PET-OMat-S (machine-learned potential) predicts that Hg4SSe3 (space group R-3m) has a formation enthalpy of -0.02 eV/atom. BEEF-vdW predicts that Rh3AsP (space group I212121) (+1.6% biaxial strain in the (100) plane) has an electronic DOS in a window of about ±0.2 eV centered on the Fermi energy of 0.533 states/eV per atom, an energy relative to the unstrained structure of 6.309 meV per atom and a mean in-plane stress σ_∥ (positive = tensile) of 4.325 GPa. r2SCAN gives SnZnAg2S4 (space group Pc) a ⟨d⟩ from the Sn site to its 4 NNs of 2.418 angstrom. EAM (force field) predicts that L21 AlFe2Ta (at a pressure of 16 GPa) has a cell volume per atom of 12.5 Å^3/atom. r2SCAN+D3(BJ)-ATM gives GaRbBr2Cl (space group P-1) an electron effective mass of 0.84 m_0. r2SCAN predicts that PbGa4 (space group I4/m) (remark: doubtful) has an electronic DOS in a window of about ±0.2 eV centered on the Fermi energy of 0.387 states/eV per atom. LDA predicts that NiFePt2Ca4N2 (space group I4/mmm) has a magnetic moment of 0.15 μB/atom. SevenNet-0+D3(BJ) (machine-learned potential) predicts that Sn3Al2SiO11 (space group P1) has a compression modulus of 38 GPa. r2SCAN gives Ga2InAsSb2 (space group P3m1) (biaxial ε_∥ = -3%, (10-10) plane) a c-axis lattice parameter of 10.35 angstrom, a density of 5.699 g/cm³, a nearest-neighbor distance averaged over all atoms of 2.582 angstrom, a shortest center-to-vertex distance in the Ga coordination polyhedron of 2.551 angstrom, a longest center-to-vertex distance in the Ga coordination polyhedron of 2.646 angstrom and a strain along the (10-10) plane normal of 2.243 %. rev-vdW-DF2 gives B2AsN (space group P-4m2) (remark: doubtful: the gap is so narrow that the bands may be crossed or inverted) a computed VBM–CBM gap of 0.02 eV. rVV10 gives Br3F (space group Cmc21) (at 2 GPa) a cell volume per atom of 24.5 Å^3/atom. mBEEF predicts that Ba2SbBr (space group R-3m) has a formation enthalpy of -1.80 eV/atom.